DFT results

compound; symmetry; method; result
AlRu2Sc8; Imm2; r2SCAN meta-GGA; "unscreened free-electron (Drude) plasma energy 1.78 eV; unscreened plasma energy (minimum over polarisation directions) 1.28 eV; lowest-energy plasmon 13.08 eV; solar absorptance of an opaque sample 47 %; luminous transmittance T_lum for a 10 nm thin film 22 %; bandwidth of hyperbolic dispersion 0.00 eV"
ZrSc2LaO; P4/mmm; r2SCAN meta-GGA; "unscreened free-electron (Drude) plasma energy 3.44 eV; unscreened plasma energy (minimum over polarisation directions) 3.07 eV; lowest-energy plasmon 8.52 eV; Q_LSP (−ε′/ε″) at 633 nm 0.26; solar absorptance of an opaque sample 38 %; luminous transmittance T_lum for a 10 nm thin film 25 %"
AgPd2Ba6; P-31m; r2SCAN meta-GGA; "unscreened free-electron (Drude) plasma energy 2.15 eV; unscreened plasma energy (minimum over polarisation directions) 2.05 eV; lowest-energy plasmon 5.35 eV; Q_LSP (−ε′/ε″) at 633 nm 0.77; solar absorptance of an opaque sample 49 %; luminous transmittance T_lum for a 10 nm thin film 57 %"
SnAl4Ga3Sr2; P-4m2; r2SCAN meta-GGA; "unscreened free-electron (Drude) plasma energy 4.78 eV; unscreened plasma energy (minimum over polarisation directions) 1.72 eV; lowest-energy plasmon 12.79 eV; solar absorptance of an opaque sample 38 %; luminous transmittance T_lum for a 10 nm thin film 15 %; bandwidth of hyperbolic dispersion 0.48 eV"
Hf4AlSnC2; P-6m2; r2SCAN meta-GGA; "unscreened free-electron (Drude) plasma energy 4.26 eV; unscreened plasma energy (minimum over polarisation directions) 3.12 eV; lowest-energy plasmon 17.62 eV; solar absorptance of an opaque sample 47 %; luminous transmittance T_lum for a 10 nm thin film 31 %; bandwidth of hyperbolic dispersion 0.00 eV"
AuCuIr; P4/nmm; r2SCAN meta-GGA; "unscreened free-electron (Drude) plasma energy 5.34 eV; unscreened plasma energy (minimum over polarisation directions) 4.14 eV; Q_LSP (−ε′/ε″) at 633 nm 0.55; solar absorptance of an opaque sample 30 %; luminous transmittance T_lum for a 10 nm thin film 16 %; bandwidth of hyperbolic dispersion 0.00 eV"
Sn2RuSc6; P-62m; r2SCAN meta-GGA; "unscreened free-electron (Drude) plasma energy 1.78 eV; unscreened plasma energy (minimum over polarisation directions) 1.34 eV; lowest-energy plasmon 14.04 eV; solar absorptance of an opaque sample 49 %; luminous transmittance T_lum for a 10 nm thin film 29 %; bandwidth of hyperbolic dispersion 0.00 eV"
Mg2TlIn; R-3m; r2SCAN meta-GGA; "unscreened free-electron (Drude) plasma energy 7.82 eV; unscreened plasma energy (minimum over polarisation directions) 6.84 eV; lowest-energy plasmon 10.98 eV; Q_LSP (−ε′/ε″) at 633 nm 0.76; solar absorptance of an opaque sample 21 %; luminous transmittance T_lum for a 10 nm thin film 15 %"
LaCu; Pm-3m; r2SCAN meta-GGA; "unscreened free-electron (Drude) plasma energy 5.53 eV; lowest-energy plasmon 10.96 eV; Q_LSP (−ε′/ε″) at 633 nm 0.11; solar absorptance of an opaque sample 41 %; luminous transmittance T_lum for a 10 nm thin film 28 %; average interband dielectric loss factor ε″ over the 800–2500 nm band 19"
InHfAu2; P4/mmm; r2SCAN meta-GGA; "unscreened free-electron (Drude) plasma energy 5.67 eV; unscreened plasma energy (minimum over polarisation directions) 4.90 eV; lowest-energy plasmon 12.14 eV; Q_LSP (−ε′/ε″) at 633 nm 0.29; solar absorptance of an opaque sample 36 %; luminous transmittance T_lum for a 10 nm thin film 25 %"
Cu3Mg9Sr; C2/m; r2SCAN meta-GGA; "unscreened free-electron (Drude) plasma energy 4.88 eV; unscreened plasma energy (minimum over polarisation directions) 4.47 eV; lowest-energy plasmon 10.90 eV; Q_LSP (−ε′/ε″) at 633 nm 1.4; solar absorptance of an opaque sample 20 %; luminous transmittance T_lum for a 10 nm thin film 28 %"
Rh4Mn3Zr; Im-3m; r2SCAN meta-GGA; "unscreened free-electron (Drude) plasma energy 4.30 eV; solar absorptance of an opaque sample 44 %; luminous transmittance T_lum for a 10 nm thin film 23 %; average interband dielectric loss factor ε″ over the 800–2500 nm band 30"
Al4Au2CaSi; P4/nmm; r2SCAN meta-GGA; "unscreened free-electron (Drude) plasma energy 4.57 eV; unscreened plasma energy (minimum over polarisation directions) 3.95 eV; lowest-energy plasmon 14.11 eV; solar absorptance of an opaque sample 43 %; luminous transmittance T_lum for a 10 nm thin film 29 %; bandwidth of hyperbolic dispersion 0.00 eV"
In3PtLa3Ge2; P-62m; r2SCAN meta-GGA; "unscreened free-electron (Drude) plasma energy 2.80 eV; unscreened plasma energy (minimum over polarisation directions) 2.70 eV; lowest-energy plasmon 13.05 eV; solar absorptance of an opaque sample 46 %; luminous transmittance T_lum for a 10 nm thin film 22 %; bandwidth of hyperbolic dispersion 0.00 eV"
Pt2YLaSi2; P-3m1; r2SCAN meta-GGA; "unscreened free-electron (Drude) plasma energy 4.76 eV; unscreened plasma energy (minimum over polarisation directions) 3.03 eV; lowest-energy plasmon 14.97 eV; Q_LSP (−ε′/ε″) at 633 nm 0.77; solar absorptance of an opaque sample 40 %; luminous transmittance T_lum for a 10 nm thin film 47 %"
Zn4Pd3MgSr2; P-4m2; r2SCAN meta-GGA; "unscreened free-electron (Drude) plasma energy 5.01 eV; unscreened plasma energy (minimum over polarisation directions) 4.72 eV; lowest-energy plasmon 10.28 eV; Q_LSP (−ε′/ε″) at 633 nm 1.2; solar absorptance of an opaque sample 28 %; luminous transmittance T_lum for a 10 nm thin film 39 %"